{"formula": "AsClCs2F6", "sg": "R-3m", "xc": "r2SCAN shifted to the HSE06 gap", "long-wavelength limit of the optical refractive index n∞": 1.47, "optical dielectric constant": 2.16, "refractive index at a wavelength of 589 nm": 1.48, "optical birefringence (λ → ∞)": 0.007, "Δn at 589 nm": 0.007, "Abbe value": 63}
{"formula": "Cl6PuSr", "sg": "R-3", "xc": "r2SCAN+rVV10 shifted to the HSE06 gap", "long-wavelength limit of the optical refractive index n∞": 1.78, "optical dielectric constant": 3.17, "refractive index at a wavelength of 589 nm": 1.83, "optical birefringence (λ → ∞)": 0.035, "Δn at 589 nm": 0.046, "Abbe value": 21}